Simulation summary

When Y-type hexaferrite BaFe6O11Zn is calculated with r²SCAN+U, the V/N is 11.5 A^3/atom.
We ran r2SCAN on Y3MgPd8 in R3m and found that its V/N is 18.3 A^3/atom.
We ran r²SCAN+rVV10 on BaBi3Pt in Pmn21 and found that its V/N is 30.8 A^3/atom.
When Na2PaSnTe4 in P2/m is calculated with r²SCAN+rVV10, the V/N is 32.1 A^3/atom.
We ran r²SCAN+U on CeCoF6 in R-3m and found that its V/N is 18.4 A^3/atom.